Task: estimate the DFT-r2SCAN result for RbY<sub>3</sub>Zn<sub>4</sub>Te<sub>2</sub> [No. 160].
Answer: formation energy -0.90 eV/atom